Calculated properties

According to LDA, VPt (P4/mmm) (+3% biaxial strain in the (100) plane) has a lowest Γ-point phonon frequency excluding acoustic modes (imaginary reported as negative) of 146.7 1/cm. At the r2SCAN level, monoclinic Rh₁₀SnPb intermetallic (C2/m, monoclinic) (+1% axial strain in the [100] direction) shows a lowest Γ-point phonon frequency excluding acoustic modes (imaginary reported as negative) of 75.58 1/cm. According to PET-MAD-S 1.6 (machine-learned potential), orthorhombic Ti₃Ru intermetallic (Immm, orthorhombic) (biaxially strained by +1% in the (001) plane) has a lowest Γ-point phonon frequency excluding acoustic modes (imaginary reported as negative) of 172.2 1/cm. According to r2SCAN, monoclinic ordered Al₀.₅In₀.₅P₀.₂₅As₀.₂₅Sb₀.₅ (Cm, monoclinic) (-0.5% axial strain in the [100] direction) has a lowest Γ-point phonon frequency excluding acoustic modes (imaginary reported as negative) of 38.98 1/cm. According to PBEsol, monoclinic Pd₃PtPb₄ intermetallic (Pm, monoclinic) has a lowest Γ-point phonon frequency excluding acoustic modes (imaginary reported as negative) of 50.71 1/cm. At the rVV10 level, monoclinic V₃S₅Se (Cm, monoclinic) shows a lowest Γ-point phonon frequency excluding acoustic modes (imaginary reported as negative) of 84.18 1/cm. At the r2SCAN level, monoclinic CoPtCu₁₀ intermetallic (C2/m, monoclinic) (at 3 gigapascals) shows a lowest Γ-point phonon frequency excluding acoustic modes (imaginary reported as negative) of 99.13 1/cm. According to PBEsol, Hf3SnO8 (I-42m) (+3.6% biaxial strain in the (001) plane) has a lowest Γ-point phonon frequency excluding acoustic modes (imaginary reported as negative) of -34.61 1/cm, an average high-frequency dielectric constant of 5.279, a n_avg (long-wavelength limit, mean over directions) of 2.298 and a Δn (ne − no) of -0.149. According to PBEsol, tetragonal TiNbRu₂ intermetallic (P4/mmm, tetragonal) has a lowest Γ-point phonon frequency excluding acoustic modes (imaginary reported as negative) of 113.6 1/cm. At the r2SCAN level, trigonal LaInSi₂ (lanthanum indium silicide) (P3̄m1, trigonal) (biaxially strained by -1.5% in the (112̄0) plane) shows a lowest Γ-point phonon frequency excluding acoustic modes (imaginary reported as negative) of 60.66 1/cm. According to HSE06, monoclinic Cu₂In intermetallic (C2/c, monoclinic) (+2.4% equibiaxial strain in (010), other strain components zero) has a lowest Γ-point phonon frequency excluding acoustic modes (imaginary reported as negative) of 41.56 1/cm. According to r2SCAN, rhombohedral LaPtCu₂ intermetallic (R3m, rhombohedral) (with the lattice vectors of LaNiCu₂) has a lowest Γ-point phonon frequency excluding acoustic modes (imaginary reported as negative) of 89.99 1/cm. According to r2SCAN, tetragonal CdBeZn₂O₄ (cadmium beryllium zinc oxide) (I4̄2m, tetragonal) has a lowest Γ-point phonon frequency excluding acoustic modes (imaginary reported as negative) of 120.1 1/cm. According to r2SCAN, monoclinic CaNi₃ZnAl intermetallic (P2/m, monoclinic) (-1% axial strain in the [100] direction) has a lowest Γ-point phonon frequency excluding acoustic modes (imaginary reported as negative) of 123.6 1/cm. At the r2SCAN level, rhombohedral ordered SrS₀.₂₅Se₀.₇₅ (R3̄m, rhombohedral) shows a lowest Γ-point phonon frequency excluding acoustic modes (imaginary reported as negative) of 62.54 1/cm, an average high-frequency dielectric constant of 4.592, a n_avg (long-wavelength limit, mean over directions) of 2.143 and a Δn (ne − no) of -0.002. According to LDA, trigonal LiInTe₂ (lithium indium telluride) (P3̄m1, trigonal) has a lowest Γ-point phonon frequency excluding acoustic modes (imaginary reported as negative) of 89.40 1/cm. At the SevenNet-l3i5 (machine-learned potential) level, orthorhombic V₄NiPd intermetallic (Cmmm, orthorhombic) (biaxially strained by -1.5% in the (001) plane) shows a lowest Γ-point phonon frequency excluding acoustic modes (imaginary reported as negative) of 62.95 1/cm. According to PET-MAD-S 1.6 (machine-learned potential), monoclinic In₂CaSiGe (C2/m, monoclinic) has a lowest Γ-point phonon frequency excluding acoustic modes (imaginary reported as negative) of 50.68 1/cm. According to r2SCAN, monoclinic Gd₂O₃ (C2/m, monoclinic) has a lowest Γ-point phonon frequency excluding acoustic modes (imaginary reported as negative) of 67.56 1/cm. At the r2SCAN level, rhombohedral CaNi₂Cd intermetallic (R3̄m, rhombohedral) (with the lattice vectors of BaNi₂Cd) shows a lowest Γ-point phonon frequency excluding acoustic modes (imaginary reported as negative) of 61.89 1/cm. At the PET-OMAD-S (machine-learned potential) level, orthorhombic BaSnZnSb₂ (barium tin zinc antimonide) (Cmc2₁, orthorhombic) (at 3 gigapascals) shows a lowest Γ-point phonon frequency excluding acoustic modes (imaginary reported as negative) of 43.57 1/cm. According to r2SCAN, trigonal Sc₃Te₂Se (P3̄m1, trigonal) has a lowest Γ-point phonon frequency excluding acoustic modes (imaginary reported as negative) of 95.68 1/cm. According to SG4, rhombohedral ordered SnS₀.₂Se₀.₆Te₀.₂ (R3m, rhombohedral) has a lowest Γ-point phonon frequency excluding acoustic modes (imaginary reported as negative) of 38.26 1/cm. At the r2SCAN level, SrHfO3 (Cmcm) (-2% biaxial strain in the (001) plane) shows a lowest Γ-point phonon frequency excluding acoustic modes (imaginary reported as negative) of -72.77 1/cm, an average high-frequency dielectric constant of 4.097 and a n_avg (long-wavelength limit, mean over directions) of 2.024.